## Ti2MoPt [P4/mmm, no. 123]
PBEsol+DMFT results
highest long-lived on-site d-electron moment in the paramagnetic (PM) phase: 0.093 Bohr magnetons
largest instantaneous d-shell moment m_inst: 1.737 Bohr magnetons
mass enhancement m*/m: 1.120

## Fe7GaAl4 [P-3m1, no. 164]
PBEsol+DMFT results
highest long-lived on-site d-electron moment in the paramagnetic (PM) phase: 1.358 Bohr magnetons
largest instantaneous d-shell moment m_inst: 2.115 Bohr magnetons
mass enhancement m*/m: 2.952

## Mg2FeGa3 [P63/mmc, no. 194], neutral gallium-on-iron antisite defect (Ga_Fe), 36-atom cell
PBEsol+DMFT results
highest long-lived on-site d-electron moment in the paramagnetic (PM) phase: 0.884 Bohr magnetons
largest instantaneous d-shell moment m_inst: 1.896 Bohr magnetons

## Na2TiNi2S4 [P-1], Pt substituting for Ni, 1 in 6
PBEsol+DMFT results
highest long-lived on-site d-electron moment in the paramagnetic (PM) phase: 0.322 Bohr magnetons
largest instantaneous d-shell moment m_inst: 1.501 Bohr magnetons

## Co2Ni2InSnSb2 [Pmm2]
PBEsol+DMFT results
highest long-lived on-site d-electron moment in the paramagnetic (PM) phase: 0.295 Bohr magnetons
largest instantaneous d-shell moment m_inst: 1.400 Bohr magnetons
mass enhancement m*/m: 1.428

## MgInVCl6 [P312, no. 149]
PBEsol+DMFT results
highest long-lived on-site d-electron moment in the paramagnetic (PM) phase: 2.882 Bohr magnetons
largest instantaneous d-shell moment m_inst: 3.030 Bohr magnetons

## Co2AsTe2, isolated sheet
PBEsol+DMFT results
highest long-lived on-site d-electron moment in the paramagnetic (PM) phase: 0.098 Bohr magnetons
largest instantaneous d-shell moment m_inst: 1.349 Bohr magnetons

## BaFeRhP2 [I-4m2], neutral Ba vacancy, 25-atom cell
PBEsol+DMFT results
highest long-lived on-site d-electron moment in the paramagnetic (PM) phase: 0.166 Bohr magnetons
largest instantaneous d-shell moment m_inst: 1.754 Bohr magnetons

## Fe2Zr2CSi2 (100) surface [C2/m, no. 12], 11.9 Å film
PBEsol+DMFT results
highest long-lived on-site d-electron moment in the paramagnetic (PM) phase: 1.735 Bohr magnetons
largest instantaneous d-shell moment m_inst: 2.240 Bohr magnetons

## Nb2Co3Cu [R-3m, no. 166]
PBEsol+DMFT results
highest long-lived on-site d-electron moment in the paramagnetic (PM) phase: 0.310 Bohr magnetons
largest instantaneous d-shell moment m_inst: 1.766 Bohr magnetons

## Co8N [Fm-3m, no. 225], substitutional carbon on the nitrogen site (C_N), 1 in 4
PBEsol+DMFT results
highest long-lived on-site d-electron moment in the paramagnetic (PM) phase: 1.298 Bohr magnetons
largest instantaneous d-shell moment m_inst: 1.784 Bohr magnetons

## YNiZnSi2 (100) surface [I-4m2, no. 119], 7.8 Å film
PBEsol+DMFT results
highest long-lived on-site d-electron moment in the paramagnetic (PM) phase: 0.063 Bohr magnetons
largest instantaneous d-shell moment m_inst: 0.962 Bohr magnetons
mass enhancement m*/m: 1.084